Computed values

At the r2SCAN level, monoclinic Sc2S3 (scandium sesquisulfide) [#12] shows a V/N of 21.3 Å³/atom. At the PBEsol level, MnIrTe [F-43m] shows a C12 of 128.5 GPa, a C44 of 33.78 GPa, a largest single-site spin moment (m_max) of 3.739 Bohr magnetons, a Poisson's ratio (Voigt–Reuss–Hill average) of 0.404, a polycrystalline longitudinal elastic wave velocity vl of 4.101 km s⁻¹ and an isotropic aggregate VS of 1.647 km s⁻¹. At the PBEsol level, NaMgAs [F-43m] (on the lattice of NaMgSb) shows a theoretical energy gap of 0.17 eV. According to MN12-SX, tetragonal AsBe2CaP [#107] (lattice fixed to that of SrBe2PAs) has a theoretical energy gap of 1.35 eV.